Calculated properties

1. wurtzite AlN with Dy on 25% of the cation sites, stress-free, one quasi-random Al36Dy12N48 cell: LDA (remark: the same calculation in r2SCAN+rVV10 missed its lab check) electromechanical coupling coefficient k_t² 12.4 %
2. ZnF2(110) with one added ZnF2 unit, reaction ZnCl2* → ZnCl2(g) at the added Zn atom (originally bonded to 5 F), 1.65 nm² cell: RPBE//r²SCAN+rVV10 (remark: not checked against measurements) energy cost of releasing the etch product from the surface into the gas phase 0.06 eV